{"formula": "Ba₂SiVS₆", "sg": "P3̄m1", "xc": "PBEsol", "lattice constant a [Å]": 6.625, "cell length c [Å]": 5.598, "crystallographic density D_x [g/cm^3]": 4.261, "average nearest-neighbour interatomic distance [Å]": 2.512}
{"formula": "Ni₂PtRuGe₄", "sg": "Pm", "xc": "PBEsol", "lattice constant a [Å]": 5.369, "unit cell dimension b [Å]": 3.547, "cell length c [Å]": 6.071, "crystallographic density D_x [g/cm^3]": 10.11, "average nearest-neighbour interatomic distance [Å]": 2.406, "cell angle beta (conventional cell) [deg]": 90.34}
{"formula": "Ga6AlP2As5", "sg": "Cm", "case": "+1% uniaxial strain along [100]", "xc": "PBE", "lattice constant a [Å]": 17.65, "unit cell dimension b [Å]": 4.006, "cell length c [Å]": 9.823, "crystallographic density D_x [g/cm^3]": 4.559, "average nearest-neighbour interatomic distance [Å]": 2.438, "shortest Al–neighbor distance in the first coordination shell [Å]": 2.394}
{"formula": "RePtS₄", "sg": "P2/m", "case": "at a pressure of 4 GPa", "xc": "rev-vdW-DF2", "lattice constant a [Å]": 4.877, "unit cell dimension b [Å]": 3.291, "cell length c [Å]": 6.317, "crystallographic density D_x [g/cm^3]": 8.354, "average nearest-neighbour interatomic distance [Å]": 2.379, "shortest Re–neighbor distance in the first coordination shell [Å]": 2.369}
{"formula": "Ti4PtSi3", "sg": "Pm", "case": "-1.5% uniaxial strain along [001]", "xc": "PBE", "lattice constant a [Å]": 5.091, "unit cell dimension b [Å]": 3.727, "cell length c [Å]": 6.586, "crystallographic density D_x [g/cm^3]": 6.256, "average nearest-neighbour interatomic distance [Å]": 2.516, "shortest Pt–neighbor distance in the first coordination shell [Å]": 2.443}
{"formula": "HfTi3O8", "sg": "Cm", "case": "-1% biaxial strain in the (100) plane", "xc": "PBEsol", "lattice constant a [Å]": 12.49, "unit cell dimension b [Å]": 3.794, "cell length c [Å]": 8.635, "crystallographic density D_x [g/cm^3]": 5.038, "average nearest-neighbour interatomic distance [Å]": 1.847, "shortest Ti–neighbor distance in the first coordination shell [Å]": 1.732}
{"formula": "Ga₃As₂Sb", "sg": "P3m1", "xc": "PBEsol", "lattice constant a [Å]": 4.115, "cell length c [Å]": 10.08, "crystallographic density D_x [g/cm^3]": 5.400, "average nearest-neighbour interatomic distance [Å]": 2.480, "shortest Ga–neighbor distance in the first coordination shell [Å]": 2.444, "longest center-to-vertex distance in the Ga coordination polyhedron [Å]": 2.642}
{"formula": "Al₂InN₃", "sg": "P3m1", "xc": "PBEsol", "lattice constant a [Å]": 3.229, "cell length c [Å]": 8.018, "crystallographic density D_x [g/cm^3]": 4.835, "average nearest-neighbour interatomic distance [Å]": 1.922}
{"formula": "wurtzite InAs", "xc": "r2SCAN", "lattice constant a [Å]": 4.310, "cell length c [Å]": 7.083, "crystallographic density D_x [g/cm^3]": 5.529, "average nearest-neighbour interatomic distance [Å]": 2.643, "measured": "a = 4.274 Å (wurtzite); InAs (phase not stated): density = 5.67 g/cm³ (single crystal, 4 K)"}
{"formula": "MoZrN₂", "sg": "P3̄m1", "case": "under biaxial strain of +3% in the (112̄0) plane", "xc": "PBEsol", "lattice constant a [Å]": 2.987, "cell length c [Å]": 5.982, "crystallographic density D_x [g/cm^3]": 7.932, "average nearest-neighbour interatomic distance [Å]": 2.233, "shortest Mo–neighbor distance in the first coordination shell [Å]": 2.202, "longest center-to-vertex distance in the Mo coordination polyhedron [Å]": 2.212}
{"formula": "W₃GeSi₅", "sg": "Cm", "case": "under biaxial strain of -3% in the (010) plane", "xc": "PBEsol", "lattice constant a [Å]": 11.69, "unit cell dimension b [Å]": 4.606, "cell length c [Å]": 4.413, "crystallographic density D_x [g/cm^3]": 10.88, "average nearest-neighbour interatomic distance [Å]": 2.528, "shortest Ge–neighbor distance in the first coordination shell [Å]": 2.556}
{"formula": "Ni₅La₃P", "sg": "Imma", "xc": "PBE", "lattice constant a [Å]": 7.351, "unit cell dimension b [Å]": 12.83, "cell length c [Å]": 6.907}